compound	symmetry	system	functional	remark	¹⁸⁹Os HFC constant a_iso [MHz]
bixbyite In2O3	Ia-3, #206	point defect Os_In, charge +1, spin 1, on the In site with 6 O at a mean 2.18 Å, about Ci symmetry, nucleus: Os with 6 O at 1.99 to 2.05 Å, part of the defect and with the most spin	PBEsol on HSE06 geometries	transition-metal guests' couplings missed their lab check; much of the isotropic part may be the PAW potential's error; the PAW potential made test molecules' isotropic parts too large; the orbital term is left out, and may be large; the isotropic part lacks core polarization	-235